First-principles data

compound  symmetry  system  functional  remark  frequency of the lowest Γ-point optical mode (negative values denote imaginary frequencies) [cm-1]
AuCu3-type Al₃U  -  uniaxial strain ε = +1.5% along [001]  SevenNet-0 (machine-learned potential)  not the ground state  119.3
Sc5Co4Pb  P4/mmm  -  r2SCAN meta-GGA  doubtful  44.49
Al₂In₄Sb₃As₃  P4̄m2, No. 115  -  PET-MAD-S 1.6 (machine-learned potential)  -  35.71
C16H12N8Te2  P-1  -  r²SCAN+D3(BJ)  -  40.50
Be2Si2BiAs3  C2  -  SevenNet-l3i5 (machine-learned potential)  -  76.71
AuRuTaMg  F4̄3m, No. 216  -  MACE-MPA-0 (machine-learned potential)  -  104.1
Pt2Ni2Ge3Si  Pm  -  PET-OMat-S (machine-learned potential)  -  73.37
PbLiTeF  P4/nmm, No. 129  -  DFT (PBEsol)  -  39.48
PdRhCoY₄  P2/m, No. 10  -  DFT (PBEsol)  -  53.40
GaSc₆Si  P6̄m2, No. 187  -  PET-OMAD-S (machine-learned potential)  -  91.75
Hg₂Zn₂SSe₂Te  Amm2, No. 38  -  MACE-MPA-0 (machine-learned potential)  -  19.85
TaVS5  P-1  -  PET-OMAD-S (machine-learned potential)  -  64.79
Au7Pd2In2  Immm  -  MACE-MPA-0 (machine-learned potential)  -  43.33
LiRbGeF₆  P312, No. 149  -  SevenNet-l3i5 (machine-learned potential)  -  68.51
C₁₆H₈N₂  P1̄, No. 2  -  PET-OMat-S+D3(BJ) (machine-learned potential)  -  47.76
SnS₂  -  two-dimensional (2D) nanosheet  PET-OMAD-S (machine-learned potential)  -  191.3
KMnBiCl6  P312  -  DFT (PBEsol)  -  28.83
Cu₄Co₃Ta₃  P3m1, No. 156  -  EAM (force field)  -  26.43
HfTa2SiC4  P3m1  -  HISS  -  67.84
Pb2LaTaO6  R-3  -  SevenNet-l3i5 (machine-learned potential)  -  41.14
ScMnFe2C  P4/mmm  -  DFT-LDA  doubtful  149.8
In2O  -  sheet  r2SCAN meta-GGA  -  44.56
inverse perovskite InLa₃N  -  (001) in-plane biaxial strain of +3%  AM05  -  82.03
Cr₂Mo₃C₂N₃  I4mm, No. 107  -  PET-OMat-S (machine-learned potential)  -  -99.79
Ni₆Pt₂Fe₆CoV  Cm, No. 8  -  PET-OMat-S (machine-learned potential)  -  95.50
RbSbV₂O₆  I4̄2m, No. 121  -  PET-OMat-S (machine-learned potential)  -  -473.4
Fr₂TeCl₆  Fm3̄m, No. 225  -  PET-MAD-S 1.6 (machine-learned potential)  -  -35.25
Ta2NbGa2  P4/mbm  -  PET-OMat-S (machine-learned potential)  -  67.41
CuAuRb₂Se₂  C2/m, No. 12  -  PET-OMAD-S+D3(BJ) (machine-learned potential)  -  24.72
Sr2MgSe3  P-3m1  -  PET-OMAD-S (machine-learned potential)  -  76.90
CdNiMg₂  Fm3̄m, No. 225  -  DFT (PBEsol)  -  87.29
In₃Cd₂ZnTa  C2/m, No. 12  -  MACE-MPA-0 (machine-learned potential)  -  24.67